Computed values

| formula | space group | case | method | E_strain [meV per atom] | axial stress under uniaxial loading (tensile positive) [GPa] |
|---|---|---|---|---|---|
| RbK2LaCl6 | R3 | +3% axial strain in the [0001] direction | GGA-PBEsol | 0.968 | 0.300 |